{"compound": "Sc₂CoRuO₆", "space_group": "C2/m, No. 12", "method": "DFT (PBE)", "enthalpy of formation [eV/atom]": -2.07}
{"compound": "MgCoMn3O8", "space_group": "R-3m", "method": "PBE+U", "enthalpy of formation [eV/atom]": -1.96}
{"compound": "Ga₃GdO₆", "space_group": "Cm, No. 8", "method": "MACE-MPA-0 (machine-learned potential)", "enthalpy of formation [eV/atom]": -2.34}
{"compound": "SnWS₃Se", "space_group": "Ima2, No. 46", "method": "DFT (PBEsol)", "enthalpy of formation [eV/atom]": -0.44}
{"compound": "boron phosphide", "space_group": "P6₃/mmc, No. 194", "experiment": "BP (cubic, F-43m): formation enthalpy = -115.5 kJ/mol (298 K)", "method": "rVV10", "enthalpy of formation [eV/atom]": -0.07}
{"compound": "Hf₆C₅", "space_group": "C2/m, No. 12", "method": "SevenNet-0 (machine-learned potential)", "enthalpy of formation [eV/atom]": -0.94}
{"compound": "WSbO5", "space_group": "Pnma", "method": "DFT (PBE)", "remark": "doubtful: it includes the strain energy of another functional's geometry", "enthalpy of formation [eV/atom]": -1.53}
{"compound": "Zn₂SSe", "space_group": "P4̄m2, No. 115", "method": "AM05", "enthalpy of formation [eV/atom]": -0.70}
{"compound": "Fe3CoPt4Ag4", "space_group": "Pmm2", "method": "DFT (PBE)", "enthalpy of formation [eV/atom]": 0.08}
{"compound": "Cs₂AgGaCl₆", "space_group": "Fm3̄m, No. 225", "method": "DFT (PBE)", "enthalpy of formation [eV/atom]": -1.42}
{"compound": "Al₅B₂P₇", "space_group": "R3m, No. 160", "method": "PET-OMAD-S (machine-learned potential)", "enthalpy of formation [eV/atom]": -0.31}
{"compound": "CoW₃", "space_group": "Fm3̄m, No. 225", "method": "MACE-MPA-0 (machine-learned potential)", "enthalpy of formation [eV/atom]": 0.23}
{"compound": "BaCaF₄", "space_group": "R3̄m, No. 166", "method": "DFT (r2SCAN)", "remark": "doubtful: it includes the strain energy of another functional's geometry", "enthalpy of formation [eV/atom]": -4.14}
{"compound": "TaNbSSe₃", "space_group": "P3m1, No. 156", "method": "DFT (LDA)", "remark": "doubtful: it includes the strain energy of another functional's geometry", "enthalpy of formation [eV/atom]": -0.98}
{"compound": "GaBAsP", "space_group": "R3m, No. 160", "method": "r2SCAN+rVV10", "enthalpy of formation [eV/atom]": -0.20}
{"compound": "4H-germanium carbide", "system": "started as P63mc (form 1)", "method": "revPBE", "remark": "doubtful: it includes the strain energy of another functional's geometry", "enthalpy of formation [eV/atom]": 0.50}